First-principles data

HSE06 ΔSCF on r2SCAN geometries gives a Ga atom (neighbours O at 1.86, 1.91, 2.02 and 2.05 Å; H at 1.72 Å; nearest metal Zn at 2.63 Å; 1.72 Å from the defect) at an O vacancy holding one H (charge +1; as H on metal; the missing O was bonded to 1 Ga and 3 Zn; nearest metals Ga at 1.9 Å, Zn at 2.1 Å, Zn at 2.7 Å, Zn at 3.3 Å and Zn at 3.4 Å) in low-density a-InGaZnO₄ (ρ = 5.53 g/cm³) (remark: not checked against measurements; a learned potential made the glass; without the cell's charged background, about 0.2 eV higher per unit of positive charge) a core-level Ga 2p binding-energy shift (relative to its element's mean in the defect-free film) of 0.30 eV.

HSE06-D3(BJ)//r2SCAN+rVV10 with a CCSD(T) cluster correction gives the etch step (*O)3Si(OCH3) + HF(g) + H2O(g) → (*O)3SiF + CH3OH(g) + H2O(g) (HF replacing OCH3, with H2O as the proton's relay) on (101) surface of α-cristobalite SiO₂ with a single-silanol density of 4.9 nm⁻² (A_cell = 1.63 nm²) (remark: not checked against measurements) a co-adsorption energy of both molecules before reaction (negative if bound) of -1.27 eV, a reaction energy (from the separated reactants to the separated products) of -0.16 eV, a reaction energy (from the separated reactants to the adsorbed products, before desorption) of -1.15 eV and a desorption energy of both gaseous products of 0.99 eV.

HSE06+rVV10 on r2SCAN+rVV10 geometries predicts that one Ru atom on free-standing monolayer 1T-HfSe2 with two Se vacancies, one in each face and as close as they can be (where it lands, in a periodic sheet of 46 atoms) has a highest filled level relative to the vacuum (on the atom's side) of -6.06 eV and a lowest empty level relative to the vacuum (on the atom's side) of -4.66 eV.

BEEF-vdW on rescaled rev-vdW-DF2 geometries predicts that substitutional N at the Si site 3.3 Å below the Ni/Si-terminated NiSi(010) surface (shortest axis b, longest axis c) (remark: the same calculation in rev-vdW-DF2 missed its lab check on pure metals) has a substitution energy (N taken from gaseous NH3 minus 3/2 H2, Si returned to solid Si) of 3.65 eV and a segregation energy (from the like site 5.0 Å deep, negative if this site is favored) of -0.05 eV.

rev-vdW-DF2 gives the conversion of adsorbed MoI₂ and adsorbed hydrogen into adsorbed MoI and adsorbed HI on Mo(110) (remark: this method missed its lab check; a bond is so stretched that an adsorbate may be little more than its pieces; no saddle, and the path may rise further; the top lies below the separated reactants or products) an energy of the proposed path's top above the separately adsorbed reactants of 1.73 eV.

LAK on r2SCAN geometries gives a Zn atom (neighbours O at 1.87, 1.89 and 2.02 Å; H at 1.90 Å; nearest metal Zn at 2.74 Å; 1.9 Å from the defect) at interstitial H (charge 0; as H on metal; nearest metals Zn at 1.8 Å, Zn at 1.9 Å, Zn at 2.2 Å, Zn at 2.6 Å and Zn at 2.8 Å) in amorphous oxide of Ga and Zn in the atomic ratio 1:1 (remark: a learned potential made the glass; the structure isn't a minimum in HSE06; this form is never the stable one in HSE06) a net s spin on the atom (in its PAW sphere) of -0.009 electrons, a net p spin on the atom (in its PAW sphere) of 0.006 electrons and a net d spin on the atom (in its PAW sphere) of 0.044 electrons.

r2SCAN ΔSCF gives an In atom (with a share of the trapped electrons; neighbours O at 2.19, 2.19, 2.19 and 2.37 Å; nearest metal In at 2.86 Å; 2.92 Å from the defect) at an O vacancy holding one H (charge -1; as H on metal; the missing O was bonded to 1 In and 2 Zn; nearest metals Zn at 1.9 Å, Zn at 2.3 Å, Zn at 2.9 Å, In at 2.9 Å and Zn at 3.3 Å) in amorphous In-Ga-Zn oxide (In:Ga:Zn = 1:1:2) (remark: not checked against measurements; a learned potential made the glass; it may ionize in a larger cell; metals trap two of the electrons, and in HSE06 such forms are almost never as stable as charge +1; includes a lasting rearrangement of the glass; without the cell's charged background, about 0.2 eV higher per unit of positive charge) a core-level In 3d binding-energy shift (relative to its element's mean in the defect-free film) of -0.58 eV.

rev-vdW-DF2 predicts that multilayer WS₂ (N = 4, layer sequence AbA CaC AcA CaC) (site letters run upward through the stack, cations lowercase and anions uppercase) (remark: not checked against measurements) has a valence band maximum relative to the vacuum above of -5.384 eV and a conduction band minimum relative to the vacuum above of -4.278 eV.

binary-encounter-Bethe (BEB) theory on Hartree-Fock orbitals with an ωB97M-V threshold predicts that gaseous SiBr (name: bromosilylidyne radical) (remark: not checked against measurements) has a total electron-impact ionization cross section at 8 eV of 0.179 Å², a total electron-impact ionization cross section at 10 eV of 0.638 Å², a total electron-impact ionization cross section at 12 eV of 1.18 Å², a total electron-impact ionization cross section at 15 eV of 2.70 Å², a total electron-impact ionization cross section at 20 eV of 4.77 Å² and a total electron-impact ionization cross section at 30 eV of 7.01 Å².

r2SCAN-D4/SMD//B3LYP-D4 with no outer waters gives the aqueous conversion of [Cu(C5H7O2)(H2O)4]⁺ (octahedral, doublet, ligand bound by 2 carbonyl O) to [Cu(C5H7O2)(H2O)3]⁺ (square pyramidal, doublet, ligand bound by 2 carbonyl O) (balanced by liquid water; ligand, in any protonation state: acetylacetonate) (remark: not checked against measurements) a standard Gibbs energy change at 25 °C of -3.8 kJ/mol.

optB88-vdW//r2SCAN+rVV10 predicts that the reaction Ru(EtCp)2 → C14H17Ru* + H* (by C-H scission; Ru(EtCp)2 = bis(ethylcyclopentadienyl)ruthenium) at a full inhibitor layer of pyridine (bound by pyridine → C5H4N* + ½ H2; 4.7 per nm²) on clean copper (111) surface (in-plane cell area 1.48 nm²) (remark: not checked against measurements; the inhibitors move aside, over an unknown barrier) has a transition-state energy (relative to the separated reactants) of 1.98 eV, an activation barrier (from the adsorbed state) of 2.74 eV, a shift of the transition-state energy by the inhibitor (inhibited less uninhibited surface, each at its best site) of 1.81 eV and a reaction energy (from the separated reactants to the adsorbed products) of 1.53 eV.

transition-state theory on PBE0-D3(BJ) predicts that the gas-phase reaction GaMe3 + H2S → GaMe2(SH) + CH4 (remark: not checked against measurements; the barrier from the reactants' complex may be much higher) has a log10 of the rate per molecule in s⁻¹ under 100 Pa of the co-reactant (200 °C) of -1.1, a log10 of the rate per molecule in s⁻¹ under 100 Pa of the co-reactant (300 °C) of -0.4 and a log10 of the rate per molecule in s⁻¹ under 100 Pa of the co-reactant (400 °C) of 0.2.